We ran rev-vdW-DF2//r²SCAN+rVV10 on the reaction Sc(OiPr)3* → Sc vacancy + Sc(OiPr)3(g) at a top Sc atom (originally bonded to 5 F) on ScF3(100) at its fivefold site (1.62 nm² cell) (remark: not checked against measurements; a state may be metastable; includes a rearrangement of the surface; the vacancy's form may be peculiar to r2SCAN+rVV10) and found that its energy to desorb the etch product is 4.95 eV.
When the reaction Ga(OiPr)* + 2 F* → Ga vacancy + GaF2(OiPr)(g) at a top Ga atom (originally bonded to 5 F) on fivefold-coordinated site on GaF₃(01-12) (2.01 nm² surface cell) is calculated with RPBE//r²SCAN+rVV10 (remark: not checked against measurements), the energy to desorb the etch product is 2.05 eV.
When the reaction Al(NH3)2* + 3 F* → Al vacancy + AlF3(NH3)2(g) at a top Al atom (originally bonded to 5 F) on α-AlF3(11-20) (1.39 nm² cell) is calculated with ωB97M-V//r²SCAN+rVV10 (remark: not checked against measurements; a state may be metastable), the energy to desorb the etch product is 4.87 eV.
We ran HSE06-D3(BJ)//r²SCAN+rVV10 on the reaction Al(dmae)* + 2 F* → Al vacancy + AlF2(dmae)(g) (dmae = 2-dimethylaminoethoxide) at a top Al atom (originally bonded to 3 F and 3 O) on fluorinated α-Al₂O₃(0001) with 10.2 F/nm² (rebuilt surface, 1.37 nm² simulation cell) (remark: not checked against measurements; the surface has many rebuilt forms, and lower ones may exist) and found that its energy to desorb the etch product is 6.02 eV.
When the reaction Zr(CH3CN)2* + 4 F* → Zr vacancy + ZrF4(CH3CN)2(g) at a top Zr atom (originally bonded to 6 F; already out on the surface, 6.4 Å from its lattice site) on m-ZrO₂(-111) fluorinated to 18.0 F per nm² (rebuilt surface, 1.33 nm² simulation cell) is calculated with RPBE//r²SCAN+rVV10 (remark: not checked against measurements; a state may be metastable; includes a rearrangement of the surface; the surface has many rebuilt forms, and lower ones may exist; the surface is metastable, as it has a lower form), the energy to desorb the etch product is 0.66 eV.
We ran r²SCAN+rVV10 on the reaction PdH2* → Pd vacancy + PdH2(g) at a top Pd atom (originally bonded to 4 Cl) on α-PdCl₂(110) surface (1.55 nm² surface cell) (remark: not checked against measurements; a state may be metastable) and found that its energy to desorb the etch product is 3.82 eV.
When the reaction Zr(NMe3)2* + 4 F* → ZrF4(NMe3)2(g) at the added Zr atom (originally bonded to 6 F) on β-ZrF4(100) with one added ZrF4 unit (1.54 nm² cell) is calculated with RPBE//r²SCAN+rVV10 (remark: not checked against measurements), the energy to desorb the etch product is -0.47 eV.
We ran ωB97M-V//r²SCAN+rVV10 on the reaction Zn* + 2 F* → Zn vacancy + ZnF2(g) at a top Zn atom (originally bonded to 5 F) on ZnF2(101) (1.32 nm² cell) (remark: not checked against measurements) and found that its energy to desorb the etch product is 3.61 eV.
When the reaction CuBr* → Cu vacancy + CuBr(g) at a top Cu atom (originally bonded to 3 Cl) on CuCl(110) facet (1.60 nm² surface cell) is calculated with HSE06-D3(BJ)//r²SCAN+rVV10 (remark: not checked against measurements; the whole slab distorted, so it may not be the real surface), the energy to desorb the etch product is 2.98 eV.
We ran r²SCAN+rVV10 on the reaction Zr(NMe2)3* + F* → ZrF(NMe2)3(g) at the added Zr atom (originally bonded to 6 F) on β-ZrF₄(100) decorated with a single ZrF₄ unit (1.54 nm² surface cell) (remark: not checked against measurements) and found that its energy to desorb the etch product is 3.34 eV.
When the reaction Sn(DME)* + 4 F* → Sn vacancy + SnF4(DME)(g) (DME = 1,2-dimethoxyethane) at a top Sn atom (originally bonded to 5 O and 1 F) on fluorinated (110)-oriented rutile SnO₂ with a surface fluorine concentration of 9.3 atoms nm⁻² (1.29 nm² surface cell) is calculated with HSE06-D3(BJ)//r²SCAN+rVV10 (remark: not checked against measurements; a state may be metastable; sensitive to the slab's thickness), the energy to desorb the etch product is 3.27 eV.
We ran HSE06-D3(BJ)//r²SCAN+rVV10 on the reaction Hf(NH3)2* + 4 F* → Hf vacancy + HfF4(NH3)2(g) at a top Hf atom (originally bonded to 6 F) on amorphous-phase HfOF₂ (1.39 nm² surface cell) (remark: not checked against measurements; a state may be metastable; one site of one small amorphous model) and found that its energy to desorb the etch product is 3.35 eV.